Calculated properties

| formula | case | method | remark | breaking Rh-P bond distance at the TS [Å] | imaginary frequency of the transition state (magnitude, rigid slab) [cm⁻¹] | net adsorbate charge at the transition state from Bader analysis [e] | ZPVE correction to the forward barrier height [eV] |
|---|---|---|---|---|---|---|---|
| Rh(PF3)(a) → Rh(a) + PF3(a) step on the Rh(111) slab with a pre-existing P adlayer of 6.0 atoms per nm² | 1.01 nm² cell | rev-vdW-DF2 | the barrier may be too high, as the path starts above the reactants' lowest state | 3.40 | 35 | 0.00 | -0.01 |